At the PBEsol level, NaBiTa2O6 in Fm-3m shows a mass per unit volume of 8.947 g/cc, an average nearest-neighbor distance of 2.166 Å, a lattice parameter along the a axis of 8.001 Å and a mean Bi-site bond distance (CN = 12) of 2.829 Å.
According to PBEsol, Co₂In₃MnS₈ in R3̄m has a V/N of 18.9 Å^3/atom.
At the r2SCAN level, NiRh₆V₅ in Immm shows an electronic density of states near the Fermi level (within about 0.4 eV) of 0.915 states/eV per atom.
According to PET-OMat-S (machine-learned potential), AsCoIrLaP in C222 (remark: without LO-TO splitting) has a highest phonon wavenumber at q = 0 (without LO–TO splitting) of 381 1/cm.
At the HSE06 level, Co₃Fe₂Ni₂Pt in Pmm2 (remark: doubtful: it relaxed to a cell whose proportions differ from the given one's by over 8%) shows a theoretical electronic band gap of 0.00 eV.
According to r2SCAN, C₁₀H₆Se₂ in P1̄ ((001) plane strained biaxially by +1%) has a theoretical electronic band gap of 2.54 eV.
At the HSE06 level, CaFeN₂Sr in C2/m (uniaxial [100] strain of -1.5%) shows a lattice parameter along the a axis of 11.69 Å, a lattice parameter b of 4.984 Å, a lattice parameter c of 7.579 Å, a mass per unit volume of 3.921 g/cc, an average nearest-neighbor distance of 2.126 Å and a minimum distance from N to its nearest neighbors of 1.889 Å.
According to HSE06, Al₅Ir₆Zn in Cmmm has an electronic density of states near the Fermi level (within about 0.4 eV) of 0.090 states/eV per atom.
According to PBEsol, Au₂PbSe₄Si in I222 (remark: doubtful: it relaxed to a cell whose proportions differ from the given one's by over 8%) has a relative permittivity εr (electronic contribution, averaged over directions) of 10.50 and a long-wavelength index of refraction (isotropic average) of 3.241.
According to PET-OMat-S (machine-learned potential), GeLaNPd in P4/nmm has a formation energy of -0.96 eV/atom.
According to PBEsol, LaScAl4 in Pmma has a V/N of 19.8 Å^3/atom.
At the HSE06 level, Al₃CuP₂Se₂ in P4̄m2 shows a c33 of 109.0 GPa, a c44 of 47.55 GPa, a Poisson's ratio νH in the Hill approximation of 0.289, an aggregate compressional wave velocity VP of 6.012 km/s, a transverse elastic wave velocity in the polycrystal of 3.275 km/s and a θD from the mean sound velocity of 393.0 K.
According to HSE06, SrAg3 in R-3m has a formation energy of -0.17 eV/atom.
According to HSE06+BSE, potassium ytterbium diselenide in P6₃/mmc has a binding energy of the first direct exciton of 0.451 eV and a BSE refractive index at 589 nm of 2.624.
At the MACE-MPA-0 (machine-learned potential) level, Mg₂Se₅Te in C2/c shows a softest optical mode frequency at q = 0 (negative if unstable) of -62.85 1/cm.
According to r2SCAN, CuF₈Sr₂ in C2/m (fixed Ca₂CuF₈ cell) has a magnetic moment of 0.09 μB per atom.